Computed values

4H-carborundum in P63mc, no. 186, substitutional P on the Si site adjacent to substitutional F on the C site (P_Si–F_C), 4H, charge state +1, S = 1/2, hexagonal Si and quasi-cubic C sites, approximately C1 symmetry by r²SCAN on HSE06 geometries => total spin-up minus spin-down population of the C atoms 0.21 electrons, total spin-up minus spin-down population of the F atoms 0.07 electrons, total spin-up minus spin-down population of the P atoms 0.08 electrons, total spin-up minus spin-down population of the Si atoms 0.64 electrons